Ca2LaN2 (space group P-3m1) by r2SCAN+rVV10 => modulus of rigidity 22 GPa, Young's modulus E 57 GPa
NaAg2O4 (space group I4_1/a, #88) by r²SCAN => volume 13 Å³ per atom
KCo4P3 (space group P4/mmm, #123) by r²SCAN => density ρ 5.10 g/cc, ΔE vs. competing phases 45 meV/atom, atomization energy per atom 4.23 eV/atom, density of states at the Fermi level 0.56 per eV per atom
Ba2MgH6 (space group P6_3mc, #186) by r2SCAN+rVV10 => volume 14 Å³ per atom
Lu2Hf2ZrC2N3 (space group I4/mmm) by r²SCAN => volume 13 Å³ per atom
Pt2Ag (space group P-3m1, #164), (0001) face, slab: large by r²SCAN => E_ads(H) from r2SCAN -0.57 eV, energy of adsorption of OOH (r²SCAN meta-GGA) 4.27 eV, r²SCAN adsorption energy difference ΔE_H − ΔE_OOH -4.83 eV
Co3CuGa4 (space group Im-3m, #229) by r2SCAN+D3 => total magnetic moment per atom 0.3 μ_B/atom
SrMg2Se3 (space group P-3m1), (10-11) surface by r2SCAN+rVV10 => surface energy γ 0.6 J/m^2
CaYMgNbO6 (space group P2_1, #4) by r²SCAN => density ρ 4.82 g/cc, ΔE vs. competing phases 1 meV/atom, atomization energy per atom 6.48 eV/atom
CaBe2N2 (space group I4/mcm, #140), nonmagnetic calculation by r²SCAN => E_form -1.2 eV/atom
Sc2NiRu2Si (space group Cmcm) by GGA-PBEsol => E_form -0.7 eV/atom
Cd3Sn2TeI4Br4 (space group P-3m1, #164) by r2SCAN+rVV10 => volume 33 Å³ per atom
K2Sr4Ti5O14Cl2 (space group Fmm2, #42), (100) face by r2SCAN+rVV10 => valence band maximum below the vacuum level 6.5 eV
CuHgBe2GaTe5 (space group P2_1, #4) by r2SCAN+rVV10 => volume 26 Å³ per atom
Cu2SiSe3 (space group Cc) by r²SCAN => density ρ 5.25 g/cc, ΔE vs. competing phases 18 meV/atom, atomization energy per atom 3.70 eV/atom; vs experiment: density = 5.15 g/cm³ (β, monoclinic)
PbS (space group P-6m2, #187) by HSE06 => theoretical energy gap 0.9 eV; vs experiment: PbS (Fm-3m): band gap = 0.4 eV (298 K)